Calculated properties

[BEEF-vdW on rev-vdW-DF2 geometries] pristine (100) facet of Cu, ordered monolayer of the thiol C8H18S (R-SH → RS* + ½ H2, R = octyl), molecules packed at 4.51 per nm², 2 to a cell (remark: this kind of calculation missed its lab check; without the metal adatoms that real thiolates bind; such changes were mostly too negative): work function change upon coating = -1.76 eV
[r2SCAN+rVV10 on rev-vdW-DF2 geometries] pristine (110) facet of W, ordered monolayer of the phosphonic acid C18H39O3P (R-PO(OH)2 → RPO3* + H2, R = octadecyl), molecules packed at 4.72 per nm², 1 to a cell (remark: this kind of calculation missed its lab check; such changes were mostly too negative): work function change upon coating = -1.75 eV
[r2SCAN+rVV10 on rev-vdW-DF2 geometries] clean TiO2 anatase (101), ordered monolayer of the thiol C11H24S (R-SH → RS* + H*, R = undecyl, H* on a surface anion), molecules packed at 2.58 per nm², 1 to a cell (remark: this kind of calculation missed its lab check; such changes were mostly too negative; protons moved, so the layer isn't quite the equation's product): vacuum level shift ΔE_vac on coating, excluding band bending = -1.34 eV
[BEEF-vdW on rev-vdW-DF2 geometries] clean (001) surface of monoclinic HfO2, ordered monolayer of the amine C10H6F17N (R-NH2 → RNH2*, R = 1H,1H,2H,2H-perfluorodecyl), molecules packed at 2.53 per nm², 2 to a cell (remark: this kind of calculation missed its lab check; such changes were mostly too negative; includes a rearrangement of the surface): vacuum level shift ΔE_vac on coating, excluding band bending = -0.74 eV
[BEEF-vdW on rev-vdW-DF2 geometries] pristine (0001) facet of Co, ordered monolayer of the alkyne C14H26 (R-C≡CH → RCC* + ½ H2, R = dodecyl), molecules packed at 4.76 per nm², 1 to a cell (remark: this kind of calculation missed its lab check; such changes were mostly too negative): work function change upon coating = -1.22 eV
[rev-vdW-DF2] pristine (110) facet of Mo, ordered monolayer of the carboxylic acid C12H24O2 (R-COOH → RCOO* + ½ H2, R = undecyl), molecules packed at 4.09 per nm², 2 to a cell (remark: this kind of calculation missed its lab check; such changes were mostly too negative; a carboxylate has bent over, and binds through its carbon too): work function change upon coating = -0.75 eV
[r2SCAN+rVV10 on rev-vdW-DF2 geometries] bare monoclinic WO3(001), ordered monolayer of the alcohol C8H18O (R-OH → RO* + H*, R = octyl, H* on a surface anion), 1.84 molecules per nm², 1 per cell (remark: this kind of calculation missed its lab check; such changes were mostly too negative; protons moved, so the layer isn't quite the equation's product): vacuum level shift ΔE_vac on coating, excluding band bending = -1.15 eV
[rev-vdW-DF2] pristine α-Al2O3(0001), ordered monolayer of the sulfonic acid C18H38O3S (R-SO3H → RSO3* + H*, R = octadecyl, H* on a surface anion), molecules packed at 3.41 per nm², 2 to a cell (remark: this kind of calculation missed its lab check; such changes were mostly too negative): vacuum level shift ΔE_vac on coating, excluding band bending = -0.13 eV
[rev-vdW-DF2] pristine (0001) facet of Ru, ordered monolayer of the thiol C12H10S (R-SH → RS* + ½ H2, R = biphenyl-4-yl), molecules packed at 3.17 per nm², 1 to a cell (remark: this kind of calculation missed its lab check; such changes were mostly too negative): work function change upon coating = -1.48 eV
[rev-vdW-DF2] bare TiN(100) surface, ordered monolayer of the amine C6H7N (R-NH2 → RNH2*, R = phenyl), molecules packed at 3.74 per nm², 1 to a cell (remark: this kind of calculation missed its lab check; such changes were mostly too negative): work function change upon coating = -1.03 eV
[r2SCAN+rVV10 on rev-vdW-DF2 geometries] hydroxylated α-cristobalite SiO2(101) with 4.9 OH/nm² as single silanols, ordered monolayer of the silanetriol C12H25F3O3Si (O-H* + R-Si(OH)3 → O-Si(OH)2R* + H2O, R = 12,12,12-trifluorododecyl), molecules packed at 4.9 per nm², 2 to a cell (remark: this kind of calculation missed its lab check; such changes were mostly too negative; the silanes aren't cross-linked): vacuum level shift ΔE_vac on coating, excluding band bending = 2.13 eV